Computed values

formula	space group	functional	result
MgFeP	P6̄2m, hexagonal	r²SCAN	V/N 14.1 Å³/atom
TiNi4Si	Pmn21	r²SCAN	magnetic moment 0.00 μ_B/atom
GaAl2CrO6	Cmc21	r²SCAN+U	theoretical minimum direct energy gap 3.55 eV
YNi₂	Fd3̄m, cubic	GGA-PBE	shear modulus 47.3 GPa; Young's modulus (Y) 125 GPa
LaIr₄B₄	P4₂/nmc, tetragonal	GGA-PBE	magnetic moment 0.00 μ_B/atom
Ca₂Zr₃O₈	R3̄m, rhombohedral	HSE	theoretical minimum direct energy gap 5.66 eV; calculated density 4.28 g/cc; formation energy with respect to competing phases 53 meV per atom
Li6Si2O7	P-421m	HSE	theoretical bandgap 6.71 eV
Na2Cd4S5	P3m1	r²SCAN	electronic contribution to the dielectric constant from r2SCAN 5.09
CsAgF₂	I4/mcm, tetragonal	r²SCAN+rVV10	shear modulus 14 GPa; Young's modulus (Y) 35 GPa
Rb3Sr2Pd10Tl5	C2/m	r²SCAN	ΔH_f -0.31 eV atom⁻¹
NaAu3Te2	P-3m1	HSEsol	theoretical minimum direct energy gap 1.51 eV; calculated density 7.99 g/cc; formation energy with respect to competing phases 74 meV per atom
TiFeCoSi	F4̄3m, cubic	GGA-PBE	V/N 11.7 Å³/atom
Bi₂ThO₄F₂	C2/m, monoclinic	r²SCAN	magnetic moment 0.00 μ_B/atom
LiCa₂FeN₂	I4̄2m, tetragonal	r²SCAN	ΔH_f -0.75 eV atom⁻¹
RbNaBe₂O₃	Pna2₁, orthorhombic	r²SCAN+rVV10	shear modulus 26 GPa; Young's modulus (Y) 67 GPa
K₂Ag₂F₉	C2/m, monoclinic	r²SCAN	calculated density 3.79 g/cc; formation energy with respect to competing phases 67 meV per atom; cohesive energy of the solid 2.91 eV atom⁻¹
K₂FeO₄	Pnma, orthorhombic	r²SCAN	magnetic moment 0.00 μ_B/atom
Cs₃Ta₂Te₆	Cmmm, orthorhombic	GGA-PBE	DOS(E_F)/(mean DOS on the emptier side) 0.39; mean DOS on the emptier side of the Fermi level 0.54 per eV per atom
SrAuSi	P-6m2	r²SCAN	ΔH_f -0.70 eV atom⁻¹
SrMnO₂	R3̄m, rhombohedral	r²SCAN+U	ΔH_f -2.41 eV atom⁻¹
marcasite-type RuAs₂	Pnnm, orthorhombic	r²SCAN	ΔH_f -0.45 eV atom⁻¹
MnOF2·2H2O	C2/m	r²SCAN+rVV10	V/N 8.5 Å³/atom
Cs₄Cd₂Br₃Cl₅	Pm, monoclinic	an optimally tuned hybrid (PBE-based, with a spin-orbit correction)	theoretical E_g,dir − E_g,fund (OT hybrid functional) 0.00 eV
KPdAlCl₆	P2₁/m, monoclinic	r²SCAN	ΔH_f -1.54 eV atom⁻¹